DFT results

According to r2SCAN meta-GGA, rhombohedral BiZn2SbO6 (space group No. 146) has a u_rms,∥c(O, 298 K) of 0.114 angstrom and an O RMS displacement ⊥ c at 298 K of 0.087 angstrom. At the HSE06 + SOC level, hole carriers in tetragonal Hf3Ir5B2 (space group No. 127) shows a thermopower at 600 K for a doping level of 1e+18 cm⁻³ of -1 uV/K, a thermopower at 600 K for a doping level of 1e+19 cm⁻³ of -1 uV/K and a thermopower at 600 K for a doping level of 1e+21 cm⁻³ of -3 uV/K.